Calculated properties

## La2NbAsO8 (I-4m2)
r2SCAN+rVV10 results
average volume per atom: 15.6 Å³/atom

## TiMnTe4 (P-3m1), under 1 GPa pressure
HSE06 results
average DOS within approximately ±0.2 eV of the Fermi level: 0.402 states/eV per atom
spin polarisation near the Fermi level: 71.25 %
highest spin moment of any atom: 3.951 μB

## AgCu4Sn (F-43m)
LDA results
lowest Γ-point phonon frequency excluding acoustic modes (imaginary reported as negative): 79.34 1/cm

## TiNiSi4 (R-3m)
r²SCAN results
remark: without LO-TO splitting
highest-frequency Γ mode without LO–TO splitting: 423 1/cm